First-principles data

Calculations on an O atom (neighbours Ga at 1.84 Å (which has 4 O), In at 2.09 Å (5 O), In at 2.16 Å (6 O)) in amorphous indium gallium zinc oxide with an atomic ratio of In:Ga:Zn = 1:3:2 (pristine structure from quench run 3, 1 eV line broadening, absolute energy scale set by the measured peak of ZnO) with r2SCAN with a full core hole (remark: such values missed their lab check; a learned potential made the glass) yield a rising-edge energy at 0.25 Mb in the O K-edge absorption spectrum of 531.78 eV, an O K-edge XAS centroid (528–548 eV) of 538.63 eV, an O K-edge NEXAFS peak position (1st of 6) of 533.1 eV, a position of the 2nd of 6 oxygen K-edge absorption peaks of 535.2 eV, an O K-edge XAS peak energy E_peak (3rd of 6) of 537.2 eV and an E_peak (O K-edge XAS, peak 4 of 6) of 538.9 eV.

Calculations on the reaction H* + H* → H2(g) (recombinative desorption) at the two atoms of one dimer (Si-H and Ge-H) on Si0.5Ge0.5(001)-2×1 with H surface coverage, in-plane lattice constant fixed to that of Si (ε = −2.0%) (cell cross-section 2.36 nm² parallel to the surface) with HSE06-D3(BJ)//r2SCAN+rVV10 (remark: r2SCAN+rVV10 missed its lab check on barriers; a higher saddle may lie on the way; one random arrangement of the alloy; other bonds change too; the surface rearranged as it relaxed) yield an energy barrier of 2.23 eV and an E_a,rev (from adsorbed products) of 0.56 eV.

With r2SCAN+rVV10, we obtain for the reaction SiCl4 → SiCl3* + Cl* on bare Si(100), with buckled dimers (p(2×2)) (1.18 nm² cell) (remark: not checked against measurements; the path was followed in a higher electronic state) a ΔE, separated reactants → adsorbed products of -2.43 eV.

Calculations on Au_Al in alpha-aluminium oxide (charge -2, atom: O with 3 Al at 1.78 to 1.86 Å, 1 Au at 2.09 Å and 1 O at 2.30 Å, 2.1 Å from the defect) with r2SCAN ΔSCF (remark: such values missed their lab check) yield an O 1s core-level shift relative to the perfect crystal of -1.46 eV, an initial-state O 1s binding-energy shift with respect to the pristine crystal of -1.18 eV and a final-state relaxation contribution to the O 1s BE shift from the perfect-lattice value of -0.28 eV.

Calculations on MoOCl4 adsorbed on a full inhibitor layer of trimethoxy(propyl)silane (bound by Si(nPr)(OMe)3 + H* → SiC5H13O2* + CH4O; 2.8 per nm²), less one molecule per cell, on a-SiO2 with a surface OH coverage of 4.1 per nm² (cell footprint 1.45 nm²) with r2SCAN+rVV10 (remark: not checked against measurements; one patch of a glass that a learned potential made; the slab has a lower form) yield an adsorption energy of the intact molecule, negative when bound of -1.05 eV.

Calculations on an In atom (bonded to 6 O; 2.81 Å from the defect) at interstitial H (charge -1; as a hydroxyl; nearest metals Ga at 2.4 Å, In at 2.5 Å, In at 2.8 Å, In at 3.2 Å and Zn at 3.3 Å) in InGaZnO4 quenched into the amorphous state at 3 K ps⁻¹ with DFT-r2SCAN (remark: not checked against measurements; a learned potential made the glass; it may ionize in a larger cell; metals trap two of the electrons, and in HSE06 such forms are almost never as stable as charge +1; includes a lasting rearrangement of the glass; without the cell's charged background, about 0.2 eV higher per unit of positive charge; with the core hole its sign may differ) yield an initial-state In 1s core-level binding energy shift relative to the In average in the defect-free film of -0.08 eV and an initial-state In 1s core-level binding energy shift relative to the same atom in the defect-free structure of -0.13 eV.

Calculations on a single Cu adatom on the Rh(100) surface with RPBE (remark: the same calculation in r2SCAN+rVV10 missed its lab check on barriers) yield an adatom migration barrier for hopping in the most favorable direction of 0.534 eV.

Calculations on a recoiling C atom in cubic carborundum [F-43m, cubic] (20.6 eV PKA bonded to 4 Si, 184-atom supercell, 0 K, recoil along [0.17 -1 0.01], 48° from the direction to a bonded neighbor, impact parameter 0.7 Å relative to the C atom 4.3 Å ahead, single trajectory) with r2SCAN molecular dynamics yield a recoil atom displacement after 2.51 fs of 0.45 Å, a recoil atom displacement after 3.17 fs of 0.56 Å, a recoil atom displacement after 5.3 fs of 0.89 Å, a recoil atom displacement after 7.76 fs of 1.21 Å, a recoil atom displacement after 10.54 fs of 1.54 Å and a recoil atom displacement after 16.77 fs of 2.19 Å.

Calculations on r-TiO2 (rutile phase) ((100) film strained 50% of the way to the lattice of MoO2, space group Pnnm, the ideal rutile cell's axes) with PBEsol on r2SCAN+rVV10 geometries (remark: not checked against measurements) yield an avg. Ti Born effective charge (BEC, aa component) of 5.91 e, a mean Born effective charge Z*_bb of Ti of 6.21 e, an average Born effective charge of Ti along the c axis of 7.70 e, an avg. O Born effective charge (BEC, aa component) of -2.96 e, a mean Born effective charge Z*_bb of O of -3.10 e and an average Born effective charge of O along the c axis of -3.85 e.

With rev-vdW-DF2, we obtain for adsorbed SiF on Si–Ti-terminated C54-TiSi2(131) (lattice constants ordered a < b < c) (remark: some starts fell apart, so it may be short-lived) a net charge of the adsorbed species by Bader analysis of -0.38 e, a work function shift on adsorption at 1 adsorbate per 1.11 nm² of 0.35 eV and a maximum harmonic vibrational wavenumber of the adsorbate of 807 cm⁻¹.

With DFT-PBEsol, we obtain for an adsorbed Ir atom on fcc-Ir(111) (larger periodic cell containing 150 sites, ideal bulk-truncated surface) (remark: the same calculation in r2SCAN missed its lab check) a hopping barrier of 0.41 eV.

With DFT-PBEsol, we obtain for Gd,Ce-codoped polar orthorhombic (Pca2_1) ZrO2 with Gd on 6.25% and Ce on 3.12% of the cation sites and compensating vacancies on 1.56% of the O sites (no applied stress, Zr29Gd2CeO63 quasirandom supercell (one configuration), homogeneous reversal via polar-spacer layer interchange) (remark: not checked against measurements) an energy barrier for polarization reversal of 31.4 meV per formula unit, an energy of the polarization-reversed state with respect to the starting state, for a fixed dopant arrangement of 21.2 meV per formula unit and a spontaneous polarisation along c, taken as half the switched charge of 45.0 μC/cm2.

With binary-encounter-Bethe (BEB) theory on Hartree-Fock orbitals with an ωB97M-V threshold, we obtain for gaseous Nb(OEt)2 (name: diethoxoniobium) (remark: not checked against measurements; Hartree-Fock's electronic state may differ from DFT's) a total ionization cross section at an incident electron energy of 8 eV of 0.328 Å², a total ionization cross section at an incident electron energy of 10 eV of 0.878 Å², a total ionization cross section at an incident electron energy of 12 eV of 1.56 Å², a total ionization cross section at an incident electron energy of 15 eV of 3.31 Å², a total ionization cross section at an incident electron energy of 20 eV of 7.12 Å² and a total ionization cross section at an incident electron energy of 30 eV of 12.8 Å².

With rev-vdW-DF2//r2SCAN+rVV10, we obtain for the removal of one surface atom as RuH(g) on RuAl(110) slab, initially bare, with H surface coverage of 16.0 atoms per square nanometre (simulation cell with a 1.00 nm² cross-section parallel to the surface) (remark: not checked against measurements; an upper bound; r2SCAN+rVV10's magnetism here may be an artefact) a removal energy of the most easily removed site found, with surface species providing any ligands of 7.13 eV.

Calculations on fluorine substituting for oxygen in amorphous indium gallium zinc oxide (In:Ga:Zn = 1:1:2) (first shell of the O site before the defect is introduced: Ga at 1.82 Å, Zn at 1.96 and 1.97 Å) with DD-PBE0 (remark: a learned potential made the glass; not checked against measurements; one site in one model) yield a ΔE for filling V_O with ½F2 (q = 0 → +1, E_F = E_CBM, negative if favorable) of -4.04 eV and a ΔE for filling V_O with ½F2 (q = +2 → +1, E_F = E_CBM, negative if favorable) of -5.09 eV.

With LDA on r2SCAN+rVV10 geometries, we obtain for an unsupported 3-cation-layer HfO2 (112) slab cleaved from the tetragonal P42/nmc phase (pristine surface, fixed symmetry, indexed using lattice parameters 3.6, 3.6 and 5.2 Å) (remark: not checked against measurements; keeps its phase only while its symmetry is held) a γ_surf (mean of both faces) of 2.11 J/m2, an energy measured from that of the bulk P21/c monoclinic structure of 1712.3 meV per cation and an absolute value of the vacuum-level discontinuity across the film of 0.00 eV.

Calculations on the aqueous equilibrium [In(H2O)6]³⁺ + C2H4O7P2⁴⁻ ⇌ [In(C2H5O7P2)(OH)(H2O)3]⁻ + 2 H2O (ligand, in any protonation state: 1-hydroxyethane-1,1-diphosphonate) with PBE0-D3(BJ)/SMD//B3LYP-D4 with no outer waters (remark: the same calculation in ωB97M-V/SMD missed its lab check; the method's mean absolute error on like measurements is 8.8 log units) yield a decadic logarithm of the complexation constant at 25 °C of 49.7.

With HISS + transition-state theory with a kT/h prefactor, we obtain for an ordinary Si-Si bond close to the interface of SiO2 with Si0.75Ge0.25(001) coherently strained to Si (1.6 Å into the Si0.75Ge0.25 from interface 1, total charge 0, reaction: Si-Si + H2 → Si-H + H-Si) (remark: one path at one site in one model; the reactants have a lower arrangement; not checked against measurements) a log10(k_forward [s⁻¹]), ZPE included, at 125 °C of -9.9 and a log10(k_forward [s⁻¹]), ZPE included, at 400 °C of -0.3.

With DD-RSH-CAM, we obtain for O on F's site in CaF2 [Fm-3m] (remark: this method missed its lab check on levels) an E_ZPL (hole capture, initial charge -1) of 7.48 eV, a relaxation energy E_rel (hole capture, initial charge -1) of 2.03 eV, a mean phonon energy ħω for hole capture at q = -1 of 45 meV, a lower limit of the Huang-Rhys parameter for hole capture at q = -1 of 44.7, a classical NMP hole-capture barrier (initial charge state -1) of 3.65 eV and an E_em (radiative h⁺ capture, initial charge -1) of 5.45 eV.

With r2SCAN+rVV10, we obtain for the reaction Hf(MeCp)2Me(OMe) → Hf(MeCp)2(OMe)* + Me* (Hf(MeCp)2Me(OMe) = methoxo(methyl)bis(methylcyclopentadienyl)hafnium) at a full inhibitor layer of 3-hexyne (bound by hexyne → C6H9* + ½ H2; 3.2 per nm²), less one molecule per cell, on bare Ru(0001) (1.57 nm² cell) (remark: an unconfirmed saddle) a Bader charge on the reacting Ru atom in the transition state of 0.27 e, a Bader charge on the reacting Hf atom in the transition state of 2.24 e and a Bader charge on the reacting C atom in the transition state of -0.32 e.

With transition-state theory on HSE06-D3(BJ)//r2SCAN+rVV10, we obtain for the reaction HfCl4 → HfCl3* + Cl* at a full inhibitor layer of aniline (bound by aniline + OH* → C6H6N* + H2O; 4.2 per nm²), less one molecule per cell, on Cu2O(100) with 5.6 bridging OH/nm² (model of native copper oxide) (at a gas pressure of 10 Pa, in a 1.43 nm² simulation cell) (remark: not checked against measurements; a lower path may exist; from a constrained structure, not a true saddle; the product can fall back, so it assumes a further step that takes 1 s; the top may be a constrained point on the way into the layer; with estimated vibrations) a common logarithm of the net per-site reaction rate in s⁻¹ at 150 °C, competition from other reactions ignored of 4.1, a common logarithm of the net per-site reaction rate in s⁻¹ at 250 °C, competition from other reactions ignored of 4.1 and a common logarithm of the net per-site reaction rate in s⁻¹ at 350 °C, competition from other reactions ignored of 3.5.

Calculations on pyrrole adsorbed on bare cubic TaN(100), distorted (coverage 0.65 per nm², intact) with vdW-DF2 (remark: the thin slab distorts; the surface is metastable, as it has a lower form) yield a min. d(C–Ta), adsorbate C to surface Ta of 2.35 Å.

With PBEsol ΔSCF on HSE06 geometries, we obtain for an O atom (bonded to 2 Ge at 1.81 to 1.84 Å and 1 Al at 2.07 Å; at the interface) in a stack of Al2O3 on (001)-oriented Ge (remark: atoms' shifts narrowly missed their lab check; one small model of the interface) an O 1s chemical shift from the average binding energy in the bulk-like region of the amorphous Al2O3 of -0.02 eV, an O 1s binding-energy shift in the initial-state approximation, referenced to the mean line inside the amorphous Al2O3 layer of 1.29 eV and a final-state (relaxation) component of the O 1s chemical shift referenced to the mean peak position inside the amorphous Al2O3 of -1.31 eV.

With G0W0 from r2SCAN + r2SCAN relaxation energies, we obtain for C on Ga's site in zinc-blende GaP [F-43m] (remark: not converged with the cell's size; not checked against measurements) a (+/0) charge transition level above the VBM of 1.18 eV and a (0/-) charge transition level above the VBM of 1.51 eV. When GaP (F-43m) is measured, the defect level above the valence band is 0.054 eV (for C, acceptor).

Calculations on gaseous Rh(OAc)3⁻ (doublet, anion of: tris(acetato)rhodium) with ωB97X-D3(BJ) yield a net Hirshfeld charge on the Rh atom of 0.48 e, a least positive Hirshfeld charge on one acetato ligand of -0.52 e, a most positive Hirshfeld charge on one acetato ligand of -0.43 e, a Hirshfeld spin population on the Rh atom of 0.90, a lowest Hirshfeld spin population on one acetato ligand of 0.01 and a highest Hirshfeld spin population on one acetato ligand of 0.04.

Calculations on the aqueous cleavage of the Zr-O bond of ZrF3-OZr(OH)3 (a cluster model of ZrO2) by acid hydrolysis with H3O⁺ (3 further explicit waters, etchant at 1 mol/L, hydrolysis) with PBE0-D3(BJ)/SMD//B3LYP-D4 (remark: this method missed its lab check; the change with temperature is unreliable; the metal has fewer neighbors than in many solids, so may react far more easily than its film; the metal may hold too few waters; ωB97M-V's barriers on metals are below measured ones; forms with a further bridge, which can be much lower, were left out) yield a log10 of the reaction rate per bond in 1/s from the Eyring equation at 80 °C with 1 M etchant of 6.0 and a log10 of the reaction rate per bond in 1/s from the Eyring equation at 160 °C with 1 M etchant of 7.5.

Calculations on Pd_Y in bixbyite yttrium(III) oxide (substitutional site 8a, coordination number 6 with O ligands, mean bond length at the site 2.28 Å) with DFT-r2SCAN (remark: the spin is unsure) yield an unpaired electron number in the q = +1 state of 0.0, an unpaired electron number in the q = 0 state of 1, an unpaired electron number in the q = -1 state of 2, an unpaired electron number in the q = -2 state of 1, an unpaired electron number in the q = -3 state of 0.0 and a Pd site-projected magnetic moment inside the PAW augmentation sphere, defect charge 0 of 0.63 μB.

With B2GP-PLYP-D3(BJ)//ωB97X-D3(BJ), we obtain for the gas-phase electron-impact dissociative ionization e + BCl(NH2)2 → BCl(NH2)⁺ + NH2 + 2e (remark: not checked against measurements) a 0 K thermochemical threshold energy of 12.25 eV.

With DFT-HSE06, we obtain for CsCl-type LuCd [Pm-3m, cubic] (crystal structure from r2SCAN) an average carrier speed at the Fermi level of 7.77 ×10⁵ m/s.

With r2SCAN+rVV10, we obtain for polar orthorhombic (Pca21) HfO2 with Gd on 3.12% of the cation sites, Sc on 3.12% of the cation sites and compensating vacancies on 1.56% of the O sites (stress-free, one quasi-random Hf30GdScO63 cell, single domain, axis 1 the long one and 3 along the polarization as counted from fluorite) (remark: not checked against measurements) a C11 of 391 GPa, a C22 of 400 GPa, a C33 of 397 GPa, a C23 of 133 GPa, a C13 of 120 GPa and a C12 of 155 GPa.

With rev-vdW-DF2, we obtain for SiCl2OCH(CH2N(CH3)2)(CH3) adsorbed on Ni/Si-terminated NiSi(111) an adsorbate Si–Cl bond length of 2.11 Å.

With HSE06 + Boltzmann transport with a constant relaxation time, we obtain for Ag3Sb [Pmmn] (r2SCAN structure, axes a < c < b) (remark: the same calculation in r2SCAN missed its lab check on Hall coefficients for a constant mean free path; a component's sign depends on the scattering that is assumed) an ordinary Hall effect (OHE) coefficient in a weak a-axis magnetic field at 295 K (negative for electrons) of -28.8 ×10⁻¹⁰ m³/C, an ordinary Hall effect (OHE) coefficient in a weak b-axis magnetic field at 295 K (negative for electrons) of 5.08 ×10⁻¹⁰ m³/C, an ordinary weak-field Hall coefficient at 295 K with the field along the c axis (negative for electron-like carriers) of -3.56 ×10⁻¹⁰ m³/C and an ordinary Hall coefficient R_0 in the weak-field limit at 295 K, averaged over directions (negative for electron-like carriers) of -9.08 ×10⁻¹⁰ m³/C.